PET-OMat-S (machine-learned potential) predicts that YZr3Al8 (space group P3m1, No. 156) has a volume of 18 Å³/atom.
PET-MAD-S 1.6 (machine-learned potential) gives BaCuInSn2 (space group Imm2) a lowest optical phonon at the zone centre (negative if imaginary) of 59.34 cm⁻¹.
r²SCANh predicts that NaAgO2 (space group C2/c, No. 15) has a calculated smallest direct gap of 2.765 eV.
PBEsol+DMFT gives Ni2In2SnSb (space group P-4m2, No. 115) a largest lasting moment of a d shell in the paramagnet of 0.044 μB, a largest instantaneous moment of a d shell of 0.949 μB and a mass enhancement of the quasiparticles of 1.118.
AM05 gives ordered In0.5Al0.5Bi (space group R3m, No. 160) a density of states within about 0.2 eV of the Fermi level of 0.060 states/eV per atom.
PET-OMat-S (machine-learned potential) gives La4CuIn3 (space group Pmm2, No. 25) ([010] axis strained uniaxially by -0.5%) (remark: without LO-TO splitting) a highest zone-center phonon of 148 cm-1.
N12 gives ordered Cd0.8Zn0.2Te (space group I-4m2, No. 119) a volume of 33 Å³/atom.
HSE06 gives KCoO2 (space group P4/nmm, No. 129) ((001) biaxial strain, ε∥ = +2%, ε⊥ = 0) (remark: not the ground state) a calculated band gap of 2.9 eV.